Q: What does LAK on r2SCAN geometries give for an O atom (neighbours Zn at 1.85 Å (which has 3 O), In at 2.07 Å (4 O), Zn at 2.16 Å (4 O), Zn at 2.18 Å (5 O); 3.18 Å from the defect) at an O vacancy holding one H (charge 0; as H on metal; the missing O was bonded to 2 Ga and 2 Zn; nearest metals Ga at 1.8 Å, Ga at 2.1 Å, Zn at 2.5 Å, Zn at 2.9 Å and Zn at 2.9 Å) in In-Ga-Zn oxide (amorphous, 1:3:6 metal atomic ratio) (remark: not checked against measurements; a learned potential made the glass; this form is never the stable one in HSE06)?
A: The contact hyperfine parameter for O-17 is -47.3 MHz, the oxygen-17 principal hyperfine parameter A of smallest magnitude is -32.9 MHz, the oxygen-17 principal hyperfine parameter A of intermediate magnitude is -33.1 MHz and the ¹⁷O hyperfine tensor eigenvalue of greatest magnitude is -76.1 MHz.

Task: estimate the HSE06 on r2SCAN geometries result for a Ga atom (bonded to 6 O; to 5 O without the defect; 2.57 Å from the defect) at interstitial H (charge -1; as a hydroxyl; nearest metals Ga at 2.6 Å, In at 2.7 Å, Ga at 2.8 Å, Ga at 3.1 Å and Ga at 3.2 Å) in In-Ga-O in the amorphous phase (In:Ga at. ratio 1:5) (remark: such values missed their lab check; a learned potential made the glass; metals trap two of the electrons, and in HSE06 such forms are almost never as stable as charge +1; includes a lasting rearrangement of the glass).
Answer: C_Q (e²qQ/h) of ⁷¹Ga 4.1 MHz

Q: What does r2SCAN give for a Zn atom (neighbours O at 1.93 and 1.93 Å; H at 1.66 Å; nearest metal Zn at 2.58 Å; 1.64 Å from the defect) at an O vacancy holding one H (charge 0; as H on metal; the missing O was bonded to 1 In and 3 Zn; nearest metals Zn at 1.6 Å, In at 2.1 Å, Zn at 2.1 Å, Zn at 2.1 Å and Zn at 3.1 Å) in In-Zn-O in the amorphous phase (In:Zn at. ratio 1:3) (remark: a learned potential made the glass; it may ionize in a larger cell; this form is never the stable one in HSE06)?
A: The s-orbital spin population in the atom's PAW sphere is 0.023 electrons, the p-projected spin density integrated over the atomic PAW sphere is 0.041 electrons and the d contribution to the atomic spin moment inside the PAW sphere is 0.013 electrons.

Q: What does DD-PBE0 on HSE06 geometries give for B on C's site next to B on C's site in 3C-SiC [F-43m] (3C polytype, charge -1, spin 1/2, about C2v symmetry, nucleus: C with 4 Si at 1.87 to 1.90 Å, 3.11 Å from the atom with the most spin, mean of 4 alike)?
A: The A_iso(¹³C) is 1.54 MHz, the axial component b of the carbon-13 hyperfine tensor (A∥ = a + 2b) is 1.09 MHz and the net unpaired spin inside the atomic Voronoi polyhedron is 0.009 electrons.

Q: What does DD-RSH-CAM give for the K_Cd defect in ordered Mg0.75Cd0.25Te [P-43m] (alloy with an ordered atomic arrangement)?
A: The nearest-neighbour K–Te distance, charge state -1 is 3.18 angstrom and the off-center displacement of K (charge state -1) is 0.04 angstrom.

Task: estimate the binary-encounter-Bethe (BEB) theory on G0W0 levels//ωB97X-D3(BJ) result for gaseous TiCpF (name: (cyclopentadienyl)fluorotitanium) (remark: not checked against measurements).
Answer: total electron-impact ionization cross section at 50 eV 15.7 Å², total electron-impact ionization cross section at 70 eV 16.8 Å², total electron-impact ionization cross section at 100 eV 16.6 Å², total electron-impact ionization cross section at 200 eV 13.5 Å², total electron-impact ionization cross section at 500 eV 8.13 Å² and total electron-impact ionization cross section at 1000 eV 4.98 Å²

Task: estimate the LC-ωPBE-D3(BJ)/SMD//B3LYP-D4 result for the aqueous cleavage of the Si-O bond of Si(CH2NH2)(OH)2-OSiH3 (a cluster model of a low-k film or a silane's monolayer) by OH⁻ (with 3 extra explicit water molecules and 1 M etchant, via an associative route) (remark: this method missed its lab check).
Answer: G(reactant complex) − G(separated reactants) at 25 °C -15.0 kJ mol⁻¹, activation free energy ΔG‡ from the isolated reactants to TS1 at 25 °C (H transfer with formation of the Si-O bond) 48.7 kJ mol⁻¹, Gibbs free energy change for forming the intermediate adduct from the separated reactants at 25 °C 14.8 kJ mol⁻¹, free energy of the second transition state (Si–O bond breaking) relative to the isolated reactants at 25 °C 33.1 kJ mol⁻¹ and ΔG(separated reactants → product complex) at 25 °C -3.7 kJ mol⁻¹

Task: estimate the r2SCAN result for a Zn atom (bonded to 4 O; 3.87 Å from the defect) (the lower in coupling of 2 such) at interstitial H (charge +1; as a hydroxyl; nearest metals Zn at 2.4 Å, Zn at 2.4 Å, Zn at 2.6 Å, Zn at 2.6 Å and In at 2.7 Å) in In-Zn-O in the amorphous phase (In:Zn at. ratio 1:5) (remark: such values missed their lab check; a learned potential made the glass; the sign means little, as η is near 1).
Answer: nuclear quadrupole coupling constant C_Q of ⁶⁷Zn -22.8 MHz and η (EFG) 1

Task: estimate the HSE06-D3(BJ)//r2SCAN+rVV10 result for the reaction O-H* + B(NMe2)3 → O-B(NMe2)2* + HNMe2 (first ligand exchange) on hydroxylated α-Al2O3(0001) with 15.3 bridging OH per nm² (lateral cell size 1.37 nm²).
Answer: lowest unoccupied eigenvalue of the final-state slab (E_vac = 0, any gas-phase product removed) -0.79 eV

Task: estimate the r2SCAN ΔSCF on r2SCAN+rVV10 geometries result for a C atom (in C4H10N; bonded to N and 3 C) of the adsorbed product of the step SiH2(NHtBu)2 → SiH2(NHtBu)* + NHtBu* on clean TiN(100) surface (surface coverage 0.86 nm⁻²) (remark: its lab check passed, but had no case like this; the program warned about the relaxation's electronic state; the product may have lower forms; the hole is probably overscreened in this small cell).
Answer: BE(C 1s) relative to the Fermi edge with single-line experimental calibration 286.99 eV

Task: estimate the rev-vdW-DF2 result for the band of the Zn-S stretch of SH bonded to Zn (one mode per cell) at the reacting site before the step S-H* + MoO2Cl2 → S-MoO2Cl* + HCl on ZB ZnS(110) at a coverage of 1 H2S per top-layer Zn (2/3 as H2S*, 1/3 as SH* + H*) (A_cell = 1.2 nm²) (remark: not checked against measurements; less sure, as it couples to atoms that were held).
Answer: surface-normal component of the infrared intensity per cell 3.5 km/mol

Task: estimate the RPBE-D3//r2SCAN+rVV10 result for NH2 on fluorinated cubic bixbyite Y2O3(111) at 9.3 F nm⁻² (molecular adsorbate, areal density 0.52 nm⁻²) (remark: not checked against measurements; one of several forms of this termination).
Answer: energy of adsorption, negative when adsorption is favorable -0.68 eV

Task: estimate the r2SCAN+rVV10 result for a C atom (in CH3O3S; bonded to 3 H and S) of the adsorbed product of the step OH* + MeSO3H → O3SMe* + H2O on hydroxylated SnO2(110) surface of rutile carrying 4.7 terminal plus 4.7 bridging OH per nm² (surface coverage 0.78 nm⁻²) (remark: the product may have lower forms).
Answer: C-H bond distance 1.09 angstrom, C-S bond distance 1.76 angstrom and vertical position with respect to the top non-H surface atom prior to adsorption 2.5 angstrom

Q: What does HSE06 give for V_Zn-Ga_Zn in IGZO [P2/m] (cation-ordered cell, M = 1 μB at charge 0, M = 0 μB at charge -1) (remark: one charge is never the lowest (negative U); such energies were too low in their lab check)?
A: The vertical emission energy for radiative capture of an electron by the defect in charge state 0 is 1.05 eV, the vertical photoionization energy for electron emission from charge state -1 is 3.01 eV and the vertical valence-band-to-defect transition energy, initial charge 0 is 1.96 eV.

Q: What does HSE06 give for Si_Hf-Nb_Hf in monoclinic hafnia (M_tot = 2 μ_B at q = -1, M_tot = 1 μ_B at q = -2, metastable state at q = -2) (remark: such barriers missed their lab check, and real ones can be far lower)?
A: The electron capture barrier Eb (classical, CCD, initial charge state q = -1) is 0.08 eV.

Q: What does ωB97M-V/SMD//B3LYP-D4 with no outer waters give for the aqueous conversion of [Cd(C6H4O2)(OH)(H2O)]⁻ (roughly tetrahedral, singlet, ligand bound by 2 phenolic O) to [Cd(C6H4O2)(OH)]⁻ (trigonal planar, singlet, ligand bound by 2 phenolic O) (balanced by liquid water; ligand, in any protonation state: catecholate) (remark: not checked against measurements)?
A: The change in standard Gibbs free energy at 25 °C is -1.7 kJ mol⁻¹.